Compound & Space group & Functional & Remark & Energy of formation [eV/atom] & experiment \\
\hline
BaGaAlTe4 & P4/nbm & PET-OMat-S (machine-learned potential) & - & -0.9 & - \\
Ni$_{3}$Pt$_{3}$Fe & #160 & PET-OMat-S (machine-learned potential) & - & 0.0 & - \\
Al3In5P8 & C2/m & HSE06 & doubtful: it includes the strain energy of another functional's geometry & -0.1 & - \\
cupric hexafluorosilicate & #2 & SevenNet-l3i5 (machine-learned potential) & - & -2.5 & - \\
Ti4Pd2SiGe3 & Amm2 & LDA & - & -0.7 & - \\
strontium molybdate(VI) & #141 & HSE06 & - & -2.6 & SrMoO4 (tetragonal, I41/a): formation enthalpy -1559 kJ/mol \\
ordered GeS$_{0.5}$Se$_{0.5}$ & #26 & LDA & doubtful: it includes the strain energy of another functional's geometry & -0.3 & - \\
Zr3ZnO & Cmcm & LDA & doubtful: it includes the strain energy of another functional's geometry & -1.4 & - \\
TaNbMoP3 & Cm & PBEsol & - & -1.0 & - \\
Ba8AgAs5 & I-4 & r2SCAN & - & -1.2 & - \\
Ag$_{6}$Rh$_{2}$Sc$_{7}$Mg & #107 & PBEsol & - & -0.4 & - \\
Ti$_{3}$CrZr$_{2}$ & #194 & r2SCAN & doubtful: it includes the strain energy of another functional's geometry & 0.1 & - \\